DFT results

Calculations on Mg2ZnO3 (space group P-3m1) (-1.2% uniaxial strain along [0001]) with PBE (remark: without LO-TO splitting) yield a highest-frequency Γ mode without LO–TO splitting of 604 cm^-1.

Calculations on 1T-HfSe2 (space group P-3m1) with vdW-DF-cx yield a cell volume per atom of 24.3 Å^3/atom.

Calculations on PdCuCoSn (space group F-43m) (at 5 GPa) with PBEsol yield a cell volume per atom of 13.8 Å^3/atom.

In experiments on PbSe (cubic, Fm-3m), the formation enthalpy is -100 kJ/mol (298 K). Calculations on PbSe (lead selenide) (space group Cmcm) with PET-OMat-S (machine-learned potential) (remark: doubtful: it includes the strain energy of another functional's geometry) yield an E_f of -0.52 eV per atom.

With MEAM (force field), we obtain for FeCo2 (space group C2/m) a cell volume per atom of 11.4 Å^3/atom.

Calculations on Ca3Mn2O7 (space group Cmcm) (-3.6% uniaxial strain along [001], other dimensions held) with PBE yield a total magnetic moment per atom of 0.50 Bohr magnetons per atom.

With PBEsol+U, we obtain for HfZr2TiSe8 (space group P-4m2) a theoretical E_g^dir of 0.308 eV.

With WC, we obtain for InGaNAs (space group I212121) a theoretical electronic band gap of 0.00 eV.